Relaxed structures from a DFT study of pyridine adsorbed on bare TaC(100)

They can include metastable forms and reference structures, such as a clean host or a free molecule. Learned potentials proposed many of the starting structures, and made any amorphous part.

A slab (C57H5NTa52), relaxed in r2SCAN+rVV10 with the first 52 atoms held:
115
Lattice="11.3545 0 0 0 11.3545 0 0 0 28" pbc="T T F"
C 0 0 5
Ta 2.184 0.437 5
C 4.367 0.873 5
Ta 6.551 1.31 5
C 8.734 1.747 5
Ta 10.918 2.184 5
C 1.747 2.62 5
Ta 3.93 3.057 5
C 6.114 3.494 5
Ta 8.298 3.93 5
C 10.481 4.367 5
Ta 1.31 4.804 5
C 3.494 5.241 5
Ta 5.677 5.677 5
C 7.861 6.114 5
Ta 10.044 6.551 5
C 0.873 6.987 5
Ta 3.057 7.424 5
C 5.241 7.861 5
Ta 7.424 8.298 5
C 9.608 8.734 5
Ta 0.437 9.171 5
C 2.62 9.608 5
Ta 4.804 10.044 5
C 6.987 10.481 5
Ta 9.171 10.918 5
Ta 0 0 7.227
C 2.184 0.437 7.227
Ta 4.367 0.873 7.227
C 6.551 1.31 7.227
Ta 8.734 1.747 7.227
C 10.918 2.184 7.227
Ta 1.747 2.62 7.227
C 3.93 3.057 7.227
Ta 6.114 3.494 7.227
C 8.298 3.93 7.227
Ta 10.481 4.367 7.227
C 1.31 4.804 7.227
Ta 3.494 5.241 7.227
C 5.677 5.677 7.227
Ta 7.861 6.114 7.227
C 10.044 6.551 7.227
Ta 0.873 6.987 7.227
C 3.057 7.424 7.227
Ta 5.241 7.861 7.227
C 7.424 8.298 7.227
Ta 9.608 8.734 7.227
C 0.437 9.171 7.227
Ta 2.62 9.608 7.227
C 4.804 10.044 7.227
Ta 6.987 10.481 7.227
C 9.171 10.918 7.227
Ta 2.191 0.439 9.388
Ta 6.547 1.314 9.388
Ta 10.918 2.18 9.38
Ta 3.93 3.057 9.386
Ta 8.297 3.934 9.38
Ta 1.314 4.8 9.388
Ta 5.67 5.675 9.388
Ta 10.034 6.591 9.412
Ta 3.054 7.425 9.38
Ta 7.467 8.308 9.415
C 9.607 8.734 9.447
Ta 0.393 9.161 9.415
Ta 4.807 10.043 9.381
Ta 9.181 10.878 9.412
C 0.004 0 9.476
C 4.368 0.871 9.475
C 8.736 1.741 9.475
C 1.745 2.619 9.475
C 6.115 3.494 9.475
C 10.479 4.373 9.475
C 3.493 5.243 9.475
C 7.856 6.114 9.476
C 0.873 6.985 9.478
C 5.247 7.863 9.476
C 2.613 9.605 9.476
C 6.988 10.484 9.478
Ta 0.013 0.01 11.535
Ta 4.363 0.873 11.537
Ta 8.735 1.75 11.533
Ta 1.747 2.625 11.537
Ta 6.113 3.489 11.537
Ta 10.48 4.364 11.533
Ta 3.498 5.241 11.537
Ta 7.848 6.104 11.535
Ta 0.883 6.979 11.539
Ta 5.241 7.863 11.537
Ta 2.619 9.605 11.537
Ta 6.978 10.489 11.539
Ta 9.607 8.734 11.647
C 2.186 0.437 11.716
C 6.551 1.312 11.719
C 10.919 2.184 11.72
C 3.93 3.057 11.721
C 8.296 3.93 11.72
C 1.309 4.802 11.719
C 5.675 5.677 11.716
C 10.047 6.54 11.705
C 3.057 7.423 11.717
C 7.41 8.293 11.718
C 0.45 9.175 11.719
C 4.803 10.046 11.717
C 9.168 10.928 11.704
N 9.599 8.733 13.975
H 9.636 6.676 14.086
H 9.562 10.79 14.086
C 9.605 7.584 14.676
C 9.581 9.883 14.677
C 9.589 7.543 16.06
C 9.572 9.923 16.06
H 9.594 6.583 16.559
H 9.56 10.883 16.559
C 9.574 8.732 16.774
H 9.565 8.732 17.857

A slab (C57H5NTa52), relaxed in r2SCAN+rVV10 with the first 52 atoms held:
115
Lattice="11.3545 0 0 0 11.3545 0 0 0 28" pbc="T T F"
C 0 0 5
Ta 2.184 0.437 5
C 4.367 0.873 5
Ta 6.551 1.31 5
C 8.734 1.747 5
Ta 10.918 2.184 5
C 1.747 2.62 5
Ta 3.93 3.057 5
C 6.114 3.494 5
Ta 8.298 3.93 5
C 10.481 4.367 5
Ta 1.31 4.804 5
C 3.494 5.241 5
Ta 5.677 5.677 5
C 7.861 6.114 5
Ta 10.044 6.551 5
C 0.873 6.987 5
Ta 3.057 7.424 5
C 5.241 7.861 5
Ta 7.424 8.298 5
C 9.608 8.734 5
Ta 0.437 9.171 5
C 2.62 9.608 5
Ta 4.804 10.044 5
C 6.987 10.481 5
Ta 9.171 10.918 5
Ta 0 0 7.227
C 2.184 0.437 7.227
Ta 4.367 0.873 7.227
C 6.551 1.31 7.227
Ta 8.734 1.747 7.227
C 10.918 2.184 7.227
Ta 1.747 2.62 7.227
C 3.93 3.057 7.227
Ta 6.114 3.494 7.227
C 8.298 3.93 7.227
Ta 10.481 4.367 7.227
C 1.31 4.804 7.227
Ta 3.494 5.241 7.227
C 5.677 5.677 7.227
Ta 7.861 6.114 7.227
C 10.044 6.551 7.227
Ta 0.873 6.987 7.227
C 3.057 7.424 7.227
Ta 5.241 7.861 7.227
C 7.424 8.298 7.227
Ta 9.608 8.734 7.227
C 0.437 9.171 7.227
Ta 2.62 9.608 7.227
C 4.804 10.044 7.227
Ta 6.987 10.481 7.227
C 9.171 10.918 7.227
C 0 0 9.447
Ta 2.143 0.428 9.412
Ta 6.555 1.311 9.38
Ta 10.928 2.14 9.415
Ta 3.936 3.061 9.388
Ta 8.296 3.937 9.389
Ta 1.309 4.801 9.38
Ta 5.677 5.677 9.386
Ta 10.045 6.553 9.38
Ta 3.059 7.418 9.388
Ta 7.419 8.294 9.388
Ta 0.427 9.214 9.415
Ta 4.8 10.043 9.38
Ta 9.211 10.926 9.412
C 4.361 0.872 9.475
C 8.735 1.75 9.478
C 1.75 2.621 9.476
C 6.115 3.492 9.475
C 10.483 4.36 9.476
C 3.491 5.24 9.475
C 7.863 6.114 9.475
C 0.871 6.994 9.476
C 5.239 7.862 9.475
C 9.605 8.733 9.476
C 2.62 9.604 9.478
C 6.993 10.483 9.475
Ta 4.37 0.872 11.533
Ta 8.725 1.756 11.539
Ta 1.755 2.633 11.536
Ta 6.11 3.494 11.537
Ta 10.483 4.366 11.537
Ta 3.494 5.245 11.537
Ta 7.861 6.109 11.537
Ta 0.871 6.989 11.537
Ta 5.245 7.861 11.537
Ta 9.6 8.722 11.536
Ta 2.63 9.598 11.539
Ta 6.984 10.482 11.533
Ta 0 0 11.646
C 2.194 0.438 11.705
C 6.551 1.311 11.719
C 10.916 2.198 11.718
C 3.932 3.057 11.721
C 8.297 3.932 11.717
C 1.312 4.805 11.716
C 5.677 5.677 11.721
C 10.043 6.549 11.716
C 3.057 7.422 11.717
C 7.423 8.298 11.721
C 0.438 9.156 11.719
C 4.804 10.043 11.719
C 9.161 10.916 11.704
N 0 0.005 13.976
H 1.936 0.697 14.085
H 9.418 10.666 14.085
C 1.078 0.404 14.677
C 10.272 10.971 14.677
C 1.11 0.433 16.061
C 10.23 10.967 16.061
H 2.011 0.767 16.56
H 9.327 10.641 16.56
C 11.345 0.029 16.775
H 11.342 0.039 17.858

A slab (C57H5NTa52), relaxed in r2SCAN+rVV10 with the first 52 atoms held:
115
Lattice="11.3545 0 0 0 11.3545 0 0 0 28" pbc="T T F"
C 0 0 5
Ta 2.184 0.437 5
C 4.367 0.873 5
Ta 6.551 1.31 5
C 8.734 1.747 5
Ta 10.918 2.184 5
C 1.747 2.62 5
Ta 3.93 3.057 5
C 6.114 3.494 5
Ta 8.298 3.93 5
C 10.481 4.367 5
Ta 1.31 4.804 5
C 3.494 5.241 5
Ta 5.677 5.677 5
C 7.861 6.114 5
Ta 10.044 6.551 5
C 0.873 6.987 5
Ta 3.057 7.424 5
C 5.241 7.861 5
Ta 7.424 8.298 5
C 9.608 8.734 5
Ta 0.437 9.171 5
C 2.62 9.608 5
Ta 4.804 10.044 5
C 6.987 10.481 5
Ta 9.171 10.918 5
Ta 0 0 7.227
C 2.184 0.437 7.227
Ta 4.367 0.873 7.227
C 6.551 1.31 7.227
Ta 8.734 1.747 7.227
C 10.918 2.184 7.227
Ta 1.747 2.62 7.227
C 3.93 3.057 7.227
Ta 6.114 3.494 7.227
C 8.298 3.93 7.227
Ta 10.481 4.367 7.227
C 1.31 4.804 7.227
Ta 3.494 5.241 7.227
C 5.677 5.677 7.227
Ta 7.861 6.114 7.227
C 10.044 6.551 7.227
Ta 0.873 6.987 7.227
C 3.057 7.424 7.227
Ta 5.241 7.861 7.227
C 7.424 8.298 7.227
Ta 9.608 8.734 7.227
C 0.437 9.171 7.227
Ta 2.62 9.608 7.227
C 4.804 10.044 7.227
Ta 6.987 10.481 7.227
C 9.171 10.918 7.227
Ta 2.175 0.477 9.412
Ta 6.548 1.311 9.38
Ta 10.961 2.193 9.415
C 1.747 2.62 9.447
Ta 3.887 3.048 9.415
Ta 8.3 3.93 9.38
Ta 1.319 4.763 9.412
Ta 5.683 5.679 9.389
Ta 10.041 6.556 9.388
Ta 3.058 7.42 9.38
Ta 7.424 8.298 9.386
Ta 0.436 9.175 9.38
Ta 4.808 10.039 9.388
Ta 9.165 10.916 9.388
C 11.352 0 9.478
C 4.368 0.871 9.475
C 8.741 1.749 9.476
C 6.107 3.491 9.476
C 10.48 4.37 9.476
C 3.497 5.24 9.478
C 7.861 6.112 9.475
C 0.875 6.982 9.475
C 5.239 7.859 9.475
C 9.61 8.736 9.475
C 2.619 9.614 9.475
C 6.987 10.483 9.475
Ta 4.38 0.866 11.535
Ta 8.735 1.749 11.537
Ta 6.113 3.492 11.537
Ta 10.469 4.375 11.535
Ta 3.503 5.25 11.539
Ta 7.856 6.114 11.537
Ta 0.875 6.99 11.533
Ta 5.241 7.865 11.537
Ta 9.608 8.73 11.537
Ta 2.619 9.605 11.533
Ta 6.992 10.481 11.537
Ta 11.345 11.345 11.539
Ta 1.747 2.62 11.647
C 2.185 0.426 11.705
C 6.552 1.309 11.716
C 10.904 2.182 11.719
C 3.945 3.058 11.717
C 8.296 3.932 11.716
C 1.309 4.814 11.705
C 5.679 5.677 11.717
C 10.045 6.552 11.722
C 3.058 7.424 11.718
C 7.424 8.297 11.721
C 0.436 9.171 11.718
C 4.804 10.043 11.722
C 9.169 10.918 11.717
N 1.758 2.622 13.975
H 2.556 0.725 14.082
H 0.962 4.519 14.089
C 2.222 1.569 14.674
C 1.315 3.681 14.678
C 2.264 1.54 16.057
C 1.317 3.723 16.061
H 2.653 0.661 16.554
H 0.944 4.607 16.562
C 1.803 2.635 16.773
H 1.821 2.641 17.856

A slab (C57H5NTa52), relaxed in r2SCAN+rVV10 with the first 52 atoms held:
115
Lattice="11.3545 0 0 0 11.3545 0 0 0 28" pbc="T T F"
C 0 0 5
Ta 2.184 0.437 5
C 4.367 0.873 5
Ta 6.551 1.31 5
C 8.734 1.747 5
Ta 10.918 2.184 5
C 1.747 2.62 5
Ta 3.93 3.057 5
C 6.114 3.494 5
Ta 8.298 3.93 5
C 10.481 4.367 5
Ta 1.31 4.804 5
C 3.494 5.241 5
Ta 5.677 5.677 5
C 7.861 6.114 5
Ta 10.044 6.551 5
C 0.873 6.987 5
Ta 3.057 7.424 5
C 5.241 7.861 5
Ta 7.424 8.298 5
C 9.608 8.734 5
Ta 0.437 9.171 5
C 2.62 9.608 5
Ta 4.804 10.044 5
C 6.987 10.481 5
Ta 9.171 10.918 5
Ta 0 0 7.227
C 2.184 0.437 7.227
Ta 4.367 0.873 7.227
C 6.551 1.31 7.227
Ta 8.734 1.747 7.227
C 10.918 2.184 7.227
Ta 1.747 2.62 7.227
C 3.93 3.057 7.227
Ta 6.114 3.494 7.227
C 8.298 3.93 7.227
Ta 10.481 4.367 7.227
C 1.31 4.804 7.227
Ta 3.494 5.241 7.227
C 5.677 5.677 7.227
Ta 7.861 6.114 7.227
C 10.044 6.551 7.227
Ta 0.873 6.987 7.227
C 3.057 7.424 7.227
Ta 5.241 7.861 7.227
C 7.424 8.298 7.227
Ta 9.608 8.734 7.227
C 0.437 9.171 7.227
Ta 2.62 9.608 7.227
C 4.804 10.044 7.227
Ta 6.987 10.481 7.227
C 9.171 10.918 7.227
Ta 2.174 0.385 9.427
Ta 6.554 1.317 9.386
Ta 10.923 2.166 9.39
Ta 3.937 3.052 9.384
Ta 8.293 3.938 9.384
Ta 1.307 4.821 9.392
Ta 5.674 5.67 9.384
Ta 10.058 6.599 9.422
Ta 3.022 7.462 9.426
Ta 7.455 8.305 9.39
Ta 0.429 9.17 9.405
Ta 4.781 10.039 9.384
Ta 9.208 10.882 9.422
C 4.364 0.869 9.48
C 8.74 1.741 9.478
C 1.748 2.615 9.476
C 6.115 3.494 9.473
C 10.481 4.371 9.476
C 3.489 5.248 9.477
C 7.866 6.12 9.482
C 0.871 6.993 9.466
C 5.24 7.86 9.478
C 9.612 8.736 9.467
C 2.615 9.605 9.481
C 6.991 10.482 9.48
C 0.005 11.35 9.466
Ta 4.372 0.88 11.542
Ta 8.73 1.754 11.536
Ta 1.751 2.629 11.533
Ta 6.116 3.496 11.537
Ta 10.479 4.358 11.534
Ta 3.499 5.234 11.535
Ta 7.864 6.113 11.544
Ta 5.243 7.854 11.536
C 0.423 9.168 11.506
Ta 6.993 10.486 11.539
Ta 11.353 0.007 11.609
Ta 0.869 6.979 11.609
C 2.201 0.448 11.698
C 6.555 1.311 11.719
C 10.921 2.181 11.729
C 3.934 3.056 11.719
C 8.299 3.932 11.72
C 1.312 4.807 11.729
C 5.677 5.678 11.719
C 10.033 6.537 11.701
C 3.077 7.419 11.698
C 7.427 8.299 11.72
Ta 9.614 8.738 11.712
Ta 2.635 9.608 11.736
C 4.81 10.045 11.716
C 9.157 10.927 11.702
N 1.884 9.459 13.75
C 10.354 8.884 13.921
C 1.392 8.169 14.044
C 0.936 10.461 14.045
C 0.063 7.862 14.13
C 10.944 10.235 14.13
H 1.351 0.075 14.301
H 2.148 7.434 14.3
H 11.141 6.88 14.502
H 10.312 11.037 14.5
H 9.492 8.712 14.572

A slab (C57H5NTa52), relaxed in r2SCAN+rVV10 with the first 52 atoms held:
115
Lattice="11.3545 0 0 0 11.3545 0 0 0 28" pbc="T T F"
C 0 0 5
Ta 2.184 0.437 5
C 4.367 0.873 5
Ta 6.551 1.31 5
C 8.734 1.747 5
Ta 10.918 2.184 5
C 1.747 2.62 5
Ta 3.93 3.057 5
C 6.114 3.494 5
Ta 8.298 3.93 5
C 10.481 4.367 5
Ta 1.31 4.804 5
C 3.494 5.241 5
Ta 5.677 5.677 5
C 7.861 6.114 5
Ta 10.044 6.551 5
C 0.873 6.987 5
Ta 3.057 7.424 5
C 5.241 7.861 5
Ta 7.424 8.298 5
C 9.608 8.734 5
Ta 0.437 9.171 5
C 2.62 9.608 5
Ta 4.804 10.044 5
C 6.987 10.481 5
Ta 9.171 10.918 5
Ta 0 0 7.227
C 2.184 0.437 7.227
Ta 4.367 0.873 7.227
C 6.551 1.31 7.227
Ta 8.734 1.747 7.227
C 10.918 2.184 7.227
Ta 1.747 2.62 7.227
C 3.93 3.057 7.227
Ta 6.114 3.494 7.227
C 8.298 3.93 7.227
Ta 10.481 4.367 7.227
C 1.31 4.804 7.227
Ta 3.494 5.241 7.227
C 5.677 5.677 7.227
Ta 7.861 6.114 7.227
C 10.044 6.551 7.227
Ta 0.873 6.987 7.227
C 3.057 7.424 7.227
Ta 5.241 7.861 7.227
C 7.424 8.298 7.227
Ta 9.608 8.734 7.227
C 0.437 9.171 7.227
Ta 2.62 9.608 7.227
C 4.804 10.044 7.227
Ta 6.987 10.481 7.227
C 9.171 10.918 7.227
C 0 0 9.447
Ta 2.14 0.427 9.415
Ta 6.553 1.31 9.38
Ta 10.926 2.143 9.412
Ta 3.936 3.059 9.388
Ta 8.294 3.936 9.388
Ta 1.311 4.8 9.38
Ta 5.677 5.677 9.386
Ta 10.043 6.555 9.38
Ta 3.061 7.419 9.388
Ta 7.418 8.296 9.389
Ta 0.428 9.211 9.412
Ta 4.801 10.045 9.38
Ta 9.214 10.927 9.415
C 4.36 0.871 9.476
C 8.733 1.75 9.475
C 1.75 2.62 9.478
C 6.114 3.491 9.475
C 10.483 4.361 9.475
C 3.492 5.239 9.475
C 7.862 6.115 9.475
C 0.872 6.993 9.475
C 5.24 7.863 9.475
C 9.605 8.735 9.478
C 2.621 9.605 9.476
C 6.994 10.483 9.476
Ta 4.366 0.871 11.537
Ta 8.721 1.754 11.535
Ta 1.756 2.629 11.539
Ta 6.109 3.494 11.537
Ta 10.482 4.37 11.533
Ta 3.494 5.245 11.537
Ta 7.861 6.11 11.537
Ta 0.872 6.984 11.533
Ta 5.245 7.861 11.537
Ta 9.598 8.725 11.539
Ta 2.633 9.6 11.535
Ta 6.988 10.483 11.537
Ta 0 0 11.647
C 2.198 0.438 11.719
C 6.549 1.311 11.716
C 10.916 2.194 11.705
C 3.932 3.057 11.717
C 8.298 3.932 11.722
C 1.311 4.804 11.718
C 5.677 5.677 11.721
C 10.043 6.55 11.718
C 3.057 7.423 11.722
C 7.422 8.297 11.717
C 0.438 9.161 11.704
C 4.805 10.043 11.716
C 9.156 10.916 11.717
N 11.342 11.351 13.975
H 10.564 1.901 14.085
H 0.764 9.446 14.088
C 10.889 1.054 14.676
C 0.42 10.286 14.678
C 10.847 1.082 16.059
C 0.417 10.243 16.061
H 10.468 1.964 16.557
H 0.78 9.354 16.561
C 11.297 11.335 16.774
H 11.279 11.328 17.857

A slab (C57H5NTa52), relaxed in rev-vdW-DF2 with the first 52 atoms held:
115
Lattice="11.3795 0 0 0 11.3795 0 0 0 28.0616" pbc="T T F"
C 0 0 5.011
Ta 2.189 0.438 5.011
C 4.377 0.875 5.011
Ta 6.565 1.313 5.011
C 8.753 1.751 5.011
Ta 10.942 2.189 5.011
C 1.751 2.626 5.011
Ta 3.939 3.064 5.011
C 6.128 3.502 5.011
Ta 8.316 3.939 5.011
C 10.504 4.377 5.011
Ta 1.313 4.815 5.011
C 3.502 5.253 5.011
Ta 5.69 5.69 5.011
C 7.878 6.128 5.011
Ta 10.066 6.565 5.011
C 0.875 7.002 5.011
Ta 3.064 7.44 5.011
C 5.253 7.878 5.011
Ta 7.44 8.316 5.011
C 9.629 8.753 5.011
Ta 0.438 9.191 5.011
C 2.626 9.629 5.011
Ta 4.815 10.066 5.011
C 7.002 10.504 5.011
Ta 9.191 10.942 5.011
Ta 0 0 7.243
C 2.189 0.438 7.243
Ta 4.377 0.875 7.243
C 6.565 1.313 7.243
Ta 8.753 1.751 7.243
C 10.942 2.189 7.243
Ta 1.751 2.626 7.243
C 3.939 3.064 7.243
Ta 6.128 3.502 7.243
C 8.316 3.939 7.243
Ta 10.504 4.377 7.243
C 1.313 4.815 7.243
Ta 3.502 5.253 7.243
C 5.69 5.69 7.243
Ta 7.878 6.128 7.243
C 10.066 6.565 7.243
Ta 0.875 7.002 7.243
C 3.064 7.44 7.243
Ta 5.253 7.878 7.243
C 7.44 8.316 7.243
Ta 9.629 8.753 7.243
C 0.438 9.191 7.243
Ta 2.626 9.629 7.243
C 4.815 10.066 7.243
Ta 7.002 10.504 7.243
C 9.191 10.942 7.243
Ta 2.153 0.429 9.433
Ta 6.567 1.314 9.405
Ta 10.951 2.149 9.436
Ta 3.943 3.066 9.412
Ta 8.315 3.945 9.412
Ta 1.312 4.813 9.406
Ta 5.69 5.69 9.411
Ta 10.067 6.567 9.406
Ta 3.065 7.434 9.412
Ta 7.437 8.313 9.412
Ta 0.429 9.23 9.436
Ta 4.812 10.066 9.405
Ta 9.227 10.95 9.433
C 0 0 9.468
C 4.371 0.873 9.495
C 8.754 1.754 9.497
C 1.753 2.626 9.498
C 6.128 3.5 9.495
C 10.506 4.37 9.496
C 3.5 5.251 9.495
C 7.88 6.128 9.495
C 0.873 7.01 9.496
C 5.251 7.879 9.495
C 9.627 8.753 9.498
C 2.626 9.625 9.497
C 7.009 10.506 9.495
Ta 4.38 0.875 11.563
Ta 8.744 1.762 11.565
Ta 1.759 2.637 11.567
Ta 6.123 3.502 11.567
Ta 10.506 4.376 11.567
Ta 3.502 5.256 11.567
Ta 7.878 6.123 11.567
Ta 0.873 7.003 11.567
Ta 5.256 7.877 11.567
Ta 9.621 8.742 11.567
Ta 2.636 9.617 11.565
Ta 6.999 10.505 11.563
Ta 0 0 11.671
C 2.198 0.44 11.729
C 6.565 1.314 11.743
C 10.939 2.201 11.742
C 3.94 3.063 11.743
C 8.315 3.941 11.74
C 1.314 4.815 11.74
C 5.69 5.69 11.744
C 10.065 6.564 11.74
C 3.064 7.438 11.74
C 7.439 8.316 11.743
C 0.441 9.178 11.742
C 4.815 10.065 11.743
C 9.182 10.939 11.729
N 0.002 11.368 14.007
H 2.052 0.278 14.117
H 9.332 11.079 14.117
C 1.147 0.14 14.711
C 10.238 11.202 14.711
C 1.188 0.129 16.101
C 10.201 11.184 16.101
H 2.147 0.255 16.604
H 9.243 11.049 16.604
C 0.006 11.338 16.818
H 0.008 11.326 17.908

A slab (C57H5NTa52), relaxed in vdW-DF2 with the first 52 atoms held:
115
Lattice="11.6168 0 0 0 11.6168 0 0 0 28.6468" pbc="T T F"
C 0 0 5.116
Ta 2.235 0.447 5.116
C 4.468 0.893 5.116
Ta 6.702 1.34 5.116
C 8.936 1.787 5.116
Ta 11.17 2.235 5.116
C 1.787 2.68 5.116
Ta 4.021 3.128 5.116
C 6.255 3.575 5.116
Ta 8.49 4.021 5.116
C 10.723 4.468 5.116
Ta 1.34 4.915 5.116
C 3.575 5.362 5.116
Ta 5.808 5.808 5.116
C 8.043 6.255 5.116
Ta 10.276 6.702 5.116
C 0.893 7.148 5.116
Ta 3.128 7.596 5.116
C 5.362 8.043 5.116
Ta 7.596 8.49 5.116
C 9.83 8.936 5.116
Ta 0.447 9.383 5.116
C 2.68 9.83 5.116
Ta 4.915 10.276 5.116
C 7.148 10.723 5.116
Ta 9.383 11.17 5.116
Ta 0 0 7.394
C 2.235 0.447 7.394
Ta 4.468 0.893 7.394
C 6.702 1.34 7.394
Ta 8.936 1.787 7.394
C 11.17 2.235 7.394
Ta 1.787 2.68 7.394
C 4.021 3.128 7.394
Ta 6.255 3.575 7.394
C 8.49 4.021 7.394
Ta 10.723 4.468 7.394
C 1.34 4.915 7.394
Ta 3.575 5.362 7.394
C 5.808 5.808 7.394
Ta 8.043 6.255 7.394
C 10.276 6.702 7.394
Ta 0.893 7.148 7.394
C 3.128 7.596 7.394
Ta 5.362 8.043 7.394
C 7.596 8.49 7.394
Ta 9.83 8.936 7.394
C 0.447 9.383 7.394
Ta 2.68 9.83 7.394
C 4.915 10.276 7.394
Ta 7.148 10.723 7.394
C 9.383 11.17 7.394
Ta 2.185 0.435 9.625
Ta 6.703 1.34 9.587
Ta 11.183 2.181 9.628
Ta 4.029 3.133 9.596
Ta 8.486 4.032 9.597
Ta 1.338 4.915 9.588
Ta 5.808 5.809 9.594
Ta 10.279 6.702 9.588
Ta 3.13 7.585 9.597
Ta 7.588 8.484 9.596
Ta 0.434 9.436 9.628
Ta 4.913 10.277 9.587
Ta 9.432 11.182 9.625
C 0 0 9.679
C 4.461 0.891 9.713
C 8.935 1.793 9.716
C 1.792 2.683 9.717
C 6.256 3.572 9.715
C 10.726 4.46 9.714
C 3.572 5.361 9.715
C 8.045 6.256 9.715
C 0.891 7.157 9.714
C 5.361 8.044 9.715
C 9.825 8.934 9.717
C 2.682 9.824 9.717
C 7.156 10.726 9.713
Ta 4.47 0.891 11.809
Ta 8.92 1.805 11.812
Ta 1.801 2.698 11.813
Ta 6.246 3.575 11.815
Ta 10.728 4.465 11.813
Ta 3.574 5.371 11.816
Ta 8.043 6.246 11.816
Ta 0.889 7.152 11.813
Ta 5.371 8.042 11.815
Ta 9.816 8.919 11.813
Ta 2.696 9.812 11.812
Ta 7.147 10.726 11.809
Ta 0 0 11.929
C 2.244 0.45 11.972
C 6.702 1.342 11.987
C 11.166 2.249 11.983
C 4.023 3.127 11.986
C 8.489 4.023 11.983
C 1.342 4.916 11.985
C 5.808 5.809 11.99
C 10.275 6.701 11.985
C 3.128 7.594 11.983
C 7.594 8.49 11.986
C 0.45 9.368 11.983
C 4.915 10.275 11.987
C 9.372 11.168 11.972
N -0.001 0.004 14.338
H 2.037 0.368 14.466
H 9.578 11.258 14.465
C 1.141 0.209 15.048
C 10.473 11.421 15.048
C 1.177 0.219 16.441
C 10.434 11.419 16.441
H 2.121 0.388 16.942
H 9.49 11.254 16.942
C 11.614 0.013 17.159
H 11.613 0.016 18.241
